Simulation summary

Calculations on CCHC(O)CHC on Ru(0001) with rev-vdW-DF2 (remark: this method missed its lab check) yield a formation energy (against CH4(g), H2O(g) and H2(g)) of 4.78 eV.
Calculations on interstitial O in amorphous InGaZnO4 of low density (5.53 g/cm³) (at a site where it rests at charge 0 as a peroxide ion, with O bonded to Zn at 1.89 Å, In at 2.10 Å, and O bonded to Ga at 1.88 Å, Zn at 2.13 Å, Fermi level at the conduction band minimum, against ½O2) with DD-PBE0 (remark: a learned potential made the glass; not checked against measurements, and a related check on crystals missed; one site in one model) yield a formation energy (charge 0) of 1.06 eV.
With optB88-vdW//rev-vdW-DF2, we obtain for CN adsorbed on Al-terminated γ-TiAl(110) (remark: the same calculation in rev-vdW-DF2 missed its lab check) a formation energy (against CH4(g), NH3(g) and H2(g)) of 1.20 eV.
With DD-PBE0, we obtain for a water molecule taken up intact or as two OH groups by an amorphous oxide of indium, gallium and zinc in the atomic ratio 3:1:1 (mean over sites beside voids, Fermi level at the conduction band minimum, against water vapour) (remark: a learned potential made the glass; not checked against measurements, and a related check on crystals missed; without dispersion) a formation energy (charge 0, as two hydroxyls) of -0.93 eV and a formation energy (charge 0, as a whole molecule) of -0.44 eV.
Calculations on Al(CH3CH(CH3)O)(N(CH3)2) adsorbed on Al-terminated Al3Ti(110) with RPBE//rev-vdW-DF2 (remark: the same calculation in rev-vdW-DF2 missed its lab check) yield a formation energy (against Al(s), CH4(g), H2O(g), NH3(g) and H2(g)) of 3.09 eV.
Calculations on F interstitial in amorphous Ga-Zn-O (Ga:Zn = 5:1) (site where it relaxes to a fluoride ion in the -1 charge state, F coordinated to Ga (1.96 Å) and Zn (2.04 Å), Fermi level at the CBM, relative to ½F2) with HSE06 (relaxed in HSE06) (remark: a learned potential made the glass; not checked against measurements; one site in one model) yield a formation energy (charge -1) of -3.69 eV.
Calculations on F-doped amorphous Ga-Zn-O (one F_O, Ga:Zn = 2:1) (O site originally coordinated by three Ga at 1.86, 1.92 and 2.02 Å, Fermi level at the CBM, relative to ½F2 and ½O2) with HSE06 (remark: a learned potential made the glass; not checked against measurements; one site in one model) yield a formation energy (charge +1) of -0.28 eV and a formation energy (charge -1) of -0.21 eV.
Calculations on CH3N on Mo(111) with rev-vdW-DF2 (remark: this method missed its lab check) yield a formation energy (against CH4(g), NH3(g) and H2(g)) of -0.08 eV.
Calculations on Cl interstitial in amorphous In-Ga-O (In:Ga = 2:1) (three-coordinate chloride site when q = -1, r(Ga–Cl) = 2.57 Å, r(In–Cl) = 2.77 and 2.95 Å, E_C − E_F = 0, ½Cl2 reference state) with r2SCAN (remark: a learned potential made the glass; not checked against measurements; one site in one model; includes a lasting rearrangement of the glass) yield a formation energy (charge -1) of -0.55 eV.
Calculations on CHCCHCCH/RuAl(100) (Al-terminated) with optB88-vdW//rev-vdW-DF2 (remark: the same calculation in rev-vdW-DF2 missed its lab check) yield a formation energy (against CH4(g) and H2(g)) of 6.63 eV.
Calculations on CH3C(CH)CH on Al/Ni-terminated NiAl(110) with RPBE//rev-vdW-DF2 (remark: the same calculation in rev-vdW-DF2 missed its lab check) yield a formation energy (against CH4(g) and H2(g)) of 5.57 eV.
Calculations on one H2O molecule incorporated in a-In2O3 (intact or as two OH groups) (at a site beside a void where it rests at charge 0 as two hydroxyls, with O bonded to In at 2.14 Å, In at 2.20 Å, and O bonded to In at 2.15 Å, In at 2.22 Å, In at 2.23 Å, Fermi level at the conduction band minimum, against water vapour) with HSE06 (relaxed in HSE06) (remark: a learned potential made the glass; not checked against measurements, and a related check on crystals missed; without dispersion; one site in one model) yield a formation energy (charge 0) of -1.20 eV.
Calculations on CHCC/NbSi2(10-12) (Si-terminated) with r2SCAN+rVV10//rev-vdW-DF2 (remark: the same calculation in rev-vdW-DF2 missed its lab check; the surface itself rearranges) yield a formation energy (against CH4(g) and H2(g)) of 4.03 eV.
With HSE06, we obtain for H interstitial in amorphous Ga-Zn-O (Ga:Zn = 1:1) (mean over 3 sites with 1 Ga around the site, Fermi level at the conduction band minimum, against ½H2) (remark: a learned potential made the glass; not checked against measurements) a formation energy (charge -1, counting only the hydride at -1) of 0.59 eV.
Calculations on cyclo[CCHCHCHCH] adsorbed on Si-terminated C54-TiSi2(111) precovered with 8.8 Si per nm² (lateral cell area: 1.36 nm²) with rev-vdW-DF2 (remark: this method missed its lab check on clean surfaces) yield a formation energy (against CH4(g) and H2(g)) of 5.92 eV.
With optB88-vdW//rev-vdW-DF2, we obtain for Si-terminated hexagonal MoSi2(10-11) with adsorbed SiBrCH3 (remark: the same calculation in rev-vdW-DF2 missed its lab check; some starts fell apart, so it may be short-lived) a formation energy (against CH4(g), SiH4(g), HBr(g) and H2(g)) of -1.63 eV.